Fm-3m Au(110) on Pnma P2O5(100) | r²SCAN+rVV10 | minimum atom–atom distance between film and substrate 2.72 angstrom | interface dipole 0.249 eV
cubic HfPdSn(110) on top of cubic Si(110) | r²SCAN+rVV10 | work of separation per unit area 2.66 J m-2 | minimum atom–atom distance between film and substrate 2.43 angstrom | interface dipole -0.663 eV
monoclinic Ta$_2$Se$_3$(10$\bar{1}$)/monoclinic HfO$_2$(10$\bar{1}$) interface | r²SCAN+rVV10 with HSE06 band edges (remark: this method failed a lab check: a barrier's change between two metals on one substrate) | E$_c$ − E$_F$ at the interface 2.50 eV | E$_F$ − E$_v$ at the interface 3.17 eV
amorphous Ca0.8Al0.2O1.1 on GaN | r²SCAN with hybrid band edges (remark: a learned potential made the glass) | valence band discontinuity (hole barrier) 0.921 eV
monoclinic Al$_2$O$_3$(100) on a mullite-type Bi$_2$Al$_4$O$_9$(100) substrate | r²SCAN+rVV10 with HSE06 band edges | barrier height for holes going from Al$_2$O$_3$ to Bi$_2$Al$_4$O$_9$ -2.35 eV | barrier height for electrons going from Bi$_2$Al$_4$O$_9$ to Al$_2$O$_3$ 0.432 eV
cubic SrMg(110)/zinc-blende ZnTe(110) interface | r²SCAN+rVV10 with HSE06 band edges (remark: this method failed a lab check: a barrier's change between two metals on one substrate) | E$_c$ − E$_F$ at the interface 0.965 eV | E$_F$ − E$_v$ at the interface 1.07 eV
trigonal La$_2$O$_3$(01$\bar{1}$1) on a tetragonal YPO$_4$(100) substrate | r²SCAN+rVV10 with HSE06 band edges | barrier height for holes going from La$_2$O$_3$ to YPO$_4$ 1.59 eV | barrier height for electrons going from YPO$_4$ to La$_2$O$_3$ -1.01 eV
monoclinic NbAs$_2$(001) on top of monoclinic CuAl(10$\bar{1}$) | r²SCAN+rVV10 | work of separation per unit area 2.65 J m-2 | minimum atom–atom distance between film and substrate 2.39 angstrom | contact potential difference (CPD) -0.476 eV
hexagonal Zr(0001) on top of cubic BaO(100) | r²SCAN+rVV10 (remark: this method failed a lab check: work of separation) | work of separation per unit area 1.35 J m-2
δ-NbN(100) on top of hexagonal YCuO$_2$(11$\bar{2}$2) | r²SCAN+rVV10 (remark: this method failed a lab check: work of separation) | work of separation per unit area 1.48 J m-2
hexagonal YB$_2$(10$\bar{1}$1) on top of α-Ti$_3$AlC$_2$(0001), coincidence cell 2 | r²SCAN+rVV10 | work of separation per unit area 3.58 J m-2 | minimum atom–atom distance between film and substrate 2.24 angstrom | contact potential difference (CPD) -0.766 eV
zinc-blende ZnTe(110) on a tetragonal CuInSe$_2$(110) substrate | r²SCAN+rVV10 with HSE06 band edges | barrier height for holes going from ZnTe to CuInSe$_2$ 0.0655 eV | barrier height for electrons going from CuInSe$_2$ to ZnTe 1.36 eV